Calculated properties

## diamond cubic Si (Fd-3m), Ge on Si's site next to interstitial H, charge 0, spin 1/2, about C3v symmetry
PBEsol on HSE06 geometries results
remark: this charge is never the stable one; probably depends on the cell's size
total net spin on germanium atoms: 0.12 electrons
total net spin on hydrogen atoms: 0.05 electrons
total net spin on silicon atoms: 0.84 electrons

## α-quartz SiO2 (P3221), Ge on Si's site next to interstitial O, charge -1, spin 1/2, about C1 symmetry
HSE06 results
total net spin on germanium atoms: -0.02 electrons
total net spin on oxygen atoms: 1.03 electrons
total net spin on silicon atoms: -0.02 electrons

## bixbyite In2O3 (Ia-3), Ge on In's site next to N on O's site, charge +3, spin 1/2, on the In site with 6 O at a mean 2.19 Å, about C1 symmetry
r2SCAN on HSE06 geometries results
total net spin on germanium atoms: -0.01 electrons
total net spin on indium atoms: 0.02 electrons
total net spin on nitrogen atoms: 0.69 electrons
total net spin on oxygen atoms: 0.29 electrons

## zinc-blende SiGe (F-43m), vacancy of Si, an ordered alloy, charge -2, spin 1, about C3v symmetry
PBEsol on HSE06 geometries results
remark: the ground state is unsure
total net spin on germanium atoms: 1.17 electrons
total net spin on silicon atoms: 0.83 electrons

## β-Si3N4, point defect Ge_{Si}, charge state -1, total spin 1/2, point group approx. Cs
DD-PBE0 on HSE06 geometries results
remark: this charge is never the stable one
total net spin on germanium atoms: 0.34 electrons
total net spin on nitrogen atoms: 0.49 electrons
total net spin on silicon atoms: 0.16 electrons

## alpha-quartz GeO2 (P3121), vacancy of O next to interstitial H, charge 0, spin 1/2, about C1 symmetry
HSE06 results
remark: this charge is never the stable one
total net spin on germanium atoms: 0.61 electrons
total net spin on hydrogen atoms: 0.00 electrons
total net spin on oxygen atoms: 0.39 electrons